{"formula": "MgPt2Sn3", "sg": "I-42d", "case": "(102) surface", "xc": "DFT-PBEsol", "γ_surf [J/m2]": 0.95}
{"formula": "BaCaN", "sg": "F-43m, #216", "xc": "r2SCAN+rVV10", "cell volume per atom [Å³ per atom]": 27.9}
{"formula": "ZrTi15O32", "sg": "I-4m2", "xc": "hybrid DFT (HSE06)", "theoretical band gap [eV]": 3.67}
{"formula": "K2Ca4Si8O21", "sg": "P-1, #2", "xc": "DFT (r2SCAN)", "ε_∞ (r2SCAN)": 2.54}